DFT results

RuAuP (space group F-43m)
functional: PBEsol+DMFT
largest paramagnetic-state d-shell local moment at long times: 0.105 μ_B
max. instantaneous d moment: 1.490 μ_B
quasi-particle mass in units of the bare band mass: 1.125

rhombohedral MgMn2SnO6 (space group R3)
functional: PBEsol
formation energy: -1.9 eV/atom

tetragonal CoPtNi2Cu4 (space group I4mm)
functional: r2SCAN
computed band gap Eg: 0.0 eV

orthorhombic Pb3ZnSSe3 (space group Amm2), at 0.5 GPa
functional: PET-OMat-S (machine-learned potential)
volume per atom: 29 A^3/atom

YNi4InAl2 (space group R-3m)
functional: PBEsol
computed band gap Eg: 0.0 eV

triclinic HfZrPdS6 (space group P1), -1% (010) biaxial strain
functional: r²SCAN+D3(BJ)
conduction-band effective mass: 0.56 m_e

hexagonal CaInSn (space group P63/mmc)
functional: r²SCAN+SOC
volume per atom: 27 A^3/atom

Cd3PbSe4 (space group Pm-3m), on the lattice of Cd3PbS4
functional: LDA
computed band gap Eg: 0.0 eV

WMoCo8Al2 (space group P3m1)
functional: LDA
remark: doubtful: it includes the strain energy of another functional's geometry
formation energy: -0.2 eV/atom

rhombohedral Sc2GeO4 (space group R-3m)
functional: r2SCAN
computed lowest direct bandgap: 2.605 eV

NiTeBr (space group R3m)
functional: LDA
density of electronic states g(E) within roughly 0.2 eV on either side of the Fermi level: 0.852 states/eV per atom
mean carrier speed at the Fermi energy: 3.119 10⁵ m/s

monoclinic Ag2MgSiS2Se2 (space group C2)
functional: PBEsol
conduction-band effective mass: 0.17 m_e